Compound  Space group  System  Theory  Result
ordered Ga0.8Al0.2Sb  Imm2  -  PBE  softest optical mode frequency at q = 0 (negative if unstable) 46.62 1/cm
α-alane (AlH3)  -  (11-20) surface, film thickness 9.0 Å  PBE  γ_surf 0.56 J m-2
Y2Sc4InGaN8  Pm  -  PBEsol  In–neighbour distance averaged over the 6 closest atoms 2.295 Å; Ga–neighbour distance averaged over the 6 closest atoms 2.225 Å
LaY2ScO6  R3  neutral Sc-on-Y antisite defect (site 2 of 2), pure-element reservoirs, 40-atom supercell  PBE  formation energy E_f -0.01 eV